Computed values

Si(100)-2×1:Cl, with a single Cl on every dimer atom, MoO2Cl2 adsorbed, A = 1.18 nm² per cell / HSE06-D3(BJ)//r2SCAN+rVV10 (remark: not checked against measurements) / molecular adsorption energy (negative if bound) -0.41 eV